First-principles data

Within HSE06+SOC, conduction electrons in BaAgBiTe3 (P2_1/m, no. 11) is found to have a thermoelectric power at room temperature and a carrier density of 1e+21 cm⁻³ of -9 μV/K.

PdSiSe3 (C2/m, no. 12) was studied in r2SCAN+SOC (remark: The undoped crystal's own electrons and holes change the coefficient by 10 μV/K or more up to 10¹⁸ per cm³ at 900 K, and the second set's often at heavier doping and lower temperature too. Those values hang on the gap, and on giving electrons and holes the same relaxation time. r2SCAN usually makes a gap too narrow), where its undoped Seebeck coefficient at 600 K in the density-of-states scattering model equals -908 μV/K.

The 121Sb Mössbauer spectrum of MnFeSb (F-43m) was studied in r2SCAN, where its Sb IS vs. InSb equals 2.15 mm/s and its antimony nuclear quadrupole coupling e²Qq equals 0.00 mm/s.

Within r2SCAN+rVV10, a R-3m Sb(0001)/I-42d SiO2(101) junction is found to have a shortest nearest-neighbor distance across the interface of 3.10 Å and a dipole potential step across the interface of 0.11 eV.

Cs2UO2Cl4 (C2/m, no. 12) (at 300 K) was studied in r2SCAN+rVV10, where its heat-carrier mean free path (median) equals 6.7 nm and its median lifetime of heat-carrying phonons equals 4.7 ps.

Fr3AuSi4 (Pmmn) was studied in r2SCAN, where its EFG Vzz (Au) equals -49.6 ×10²¹ V/m², its (Vxx − Vyy)/Vzz at the Au site equals 0.09, its abs(CQ) for Au equals 656 MHz and its maximum gold nuclear quadrupole resonance (NQR) frequency equals 328 MHz.

Within r2SCAN, CrO(SeO4) (P-1, no. 2) is found to have a Cr root mean square displacement (1D RMSD) at 298 K of 0.067 Å, a Se root mean square displacement (1D RMSD) at 298 K of 0.066 Å and an O root mean square displacement (1D RMSD) at 298 K of 0.099 Å.

SrIr2Ge2 (I4/mmm) was studied in r2SCAN, where its EFG Vzz (Ir) equals 3.44 ×10²¹ V/m² and its (Vxx − Vyy)/Vzz at the Ir site equals 0.00.